First-principles data

We ran r²SCAN on Ga-for-Ta substitution in amorphous Ta2N (mean value over the sites sampled) (remark: a learned potential made the glass) and found that its Bader charge of Ga is 0.23 e, its Bader volume of Ga is 13.9 Å³, its magnetic moment of Ga is 0.0 μB and its distance from Ga to its nearest atom is 2.11 Å.
We ran r2SCAN on r2SCAN+rVV10 geometries on a surface Ga atom (bonded to 4 O, and to N of the adsorbate; 0.6 Å below the adsorbate-free surface's top heavy atom) beside intact adsorbed Ta(NMe2)5 on amorphous InGaZnO4 with 6.9 OH per nm² (coverage 0.86 per nm²) (remark: one small patch, and a learned potential made the glass; the surface is metastable, as it has a lower form; at best metastable, as a reacted form is lower) and found that its Bader charge of Ga (ground state) is 1.89 e and its Bader charge of Ga (with the core hole, counting its charge) is 2.24 e.
When Ga on Ge's site at the coherent twin boundary on (111) in Ge in No. 227 (defect charge 0, associated charge carrier included, high-doping limit) is calculated with r2SCAN (VASP), the Bader charge of Ga (on the site nearest the fault plane) is 0.3 e, the shortest Ga-Ge distance (on the site nearest the fault plane) is 2.434 Å, the displacement of Ga off its site (on the site nearest the fault plane) is 0.01 Å, the Bader charge of Ga (far from the fault) is 0.3 e, the shortest Ga-Ge distance (far from the fault) is 2.430 Å and the displacement of Ga off its site (far from the fault) is 0.00 Å.
We ran r2SCAN on r2SCAN+rVV10 geometries on a Ga atom (in C4H10Ga; bonded to 2 C, and to 2 O of the surface) of reacted GaEt3 (split into C4H10Ga (on Al and O) and C2H5 (on Al)) on bare α-Al2O3 (0001) substrate (coverage = 0.73/nm2) (remark: other products may be lower) and found that its Bader charge of Ga (ground state) is 1.57 e, its Bader charge of Ga (with the core hole, counting its charge) is 1.85 e and its adsorbate's gain of Bader electrons with the core hole (which overstates the charge transfer) is 0.29.
When zirconium substituting for gallium in monoclinic Ga2O3 (defect charge +1, Ga site with CN = 6, host d(Ga–O) = 1.94–2.07 Å) is calculated with r²SCAN, the Bader charge of Ga (mean over 2 atoms 3.3 Å from the defect's centre) is 1.92 e and the Bader charge of Ga (mean over 2 atoms 3.4 Å from the defect's centre) is 1.91 e.
When a surface Ga atom (bonded to 4 N, and to Mo of the adsorbate; 1.2 Å below the adsorbate-free surface's top heavy atom) beside the adsorbed product of the step MoO2Cl2 → MoO2Cl* + Cl* on GaN(10-10) (clean surface) (coverage = 1.01/nm2) is calculated with r2SCAN on r2SCAN+rVV10 geometries (remark: the product may have lower forms), the Bader charge of Ga (ground state) is 1.53 e and the Bader charge of Ga (with the core hole, counting its charge) is 1.84 e.
We ran r2SCAN+rVV10 on one Ga atom on a free-standing trigonal-prismatic (1H) MoS2 monolayer missing one S atom from its upper face (adsorbed from above) and found that its Bader charge of Ga is 0.42 e, its Hirshfeld moment of Ga is 0.04 μB, its net spin moment is 1 μB and its shortest Ga-Mo distance is 3.19 Å.
When a Ga atom (in C2H6Ga; bonded to 2 C, and to 2 O of the surface) of the adsorbed product of the step O-H* + GaMe3 → O-GaMe2* + CH4 on α-cristobalite SiO2 (101) with silanol number αOH = 4.9 nm⁻² (single silanols) (coverage = 0.61/nm2) is calculated with r2SCAN on r2SCAN+rVV10 geometries (remark: the product may have lower forms), the Bader charge of Ga (ground state) is 1.48 e, the Bader charge of Ga (with the core hole, counting its charge) is 1.80 e and the adsorbate's gain of Bader electrons with the core hole (which overstates the charge transfer) is 0.21.
We ran r²SCAN on hydrogen in an interstitial position in zincblende GaAs (charge +1, atom: Ga with 1 H at 1.87 Å and 3 As at 2.40 Å, 1.9 Å from the defect) and found that its Bader charge of Ga (ground state) is 0.66 e and its change in the Bader charge of Ga (from the perfect crystal) is -0.01 e.
When Ga on Ir's site at the intrinsic stacking fault on (111) in Ir in Fm-3m is calculated with r²SCAN, the Bader charge of Ga (on the site nearest the fault plane) is 0.93 e, the distance from Ga to its nearest atom (on the site nearest the fault plane) is 2.714 Å, the Bader charge of Ga (far from the fault) is 0.93 e, the distance from Ga to its nearest atom (far from the fault) is 2.715 Å and the relaxation volume (far from the fault) is -0.1 Å³.
We ran r²SCAN on an Ga atom inserted into amorphous Si2N2O (charge +3 e, most stable site in each amorphous cell, cell-averaged) (remark: a learned potential made the glass; the guest binds to a flaw of the glass in some cells) and found that its Bader charge of Ga is 1.77 e and its net spin moment is 0 μB.
When an excess Ga atom dissolved in fluorosilicate glass (SiOF) at 7% F (charge state +1, averaged over cells) is calculated with r²SCAN (remark: the glass is a bond-switching model), the Bader charge of Ga (at the start of migration) is 0.91 e, the net spin moment (at the start of migration) is 0 μB, the distance from Ga to its nearest atom (at the start of migration) is 2.54 Å and the strain energy of the glass (at the start of migration) is 0.28 eV.
We ran r²SCAN on Ga on In's site at the antiphase boundary on (110) in InP in No. 216 (laterally displaced from the ideal structure, net charge 0 e (e > 0)) and found that its Bader charge of Ga (on the site nearest the fault plane) is 0.62 e, its distance from Ga to its nearest atom (on the site nearest the fault plane) is 2.393 Å, its Bader charge of Ga (far from the fault) is 0.93 e, its distance from Ga to its nearest atom (far from the fault) is 2.404 Å and its relaxation volume (far from the fault) is -11.9 Å³.
When one Ga atom on defect-free freestanding single-layer 1H-MoSe2 (relaxed adsorption geometry) is calculated with r2SCAN+rVV10, the Bader charge of Ga is 0.59 e and the shortest Ga-Se distance is 2.74 Å.
We ran r²SCAN on Ga on Ru's site at the I2 stacking fault on (0001) in Ru in No. 194 and found that its Bader charge of Ga (on the site nearest the fault plane) is 0.40 e, its distance from Ga to its nearest atom (on the site nearest the fault plane) is 2.707 Å, its Bader charge of Ga (far from the fault) is 0.44 e, its distance from Ga to its nearest atom (far from the fault) is 2.668 Å and its relaxation volume (far from the fault) is 0.9 Å³.
When Ga on Ta's site at the stacking fault on (0001) in TaSi2 in No. 180 (one half-crystal displaced by 1/6[2-1-10] relative to the other) is calculated with r²SCAN, the Bader charge of Ga (on the site nearest the fault plane) is 0.24 e, the distance from Ga to its nearest atom (on the site nearest the fault plane) is 2.524 Å, the Bader charge of Ga (far from the fault) is 0.34 e, the distance from Ga to its nearest atom (far from the fault) is 2.542 Å and the relaxation volume (far from the fault) is 2.3 Å³.